Ru₅Ni in R32, (101̄0) face, 8.0 Å thick layer by r2SCAN => density of states within about 0.2 eV of the Fermi level 1.377 states/eV per atom
HfZr2NbTe8 in P-1, neutral Te vacancy (site 2 of 4), 24-atom cell by r2SCAN => density of states within about 0.4 eV of the Fermi level 0.391 states/eV per atom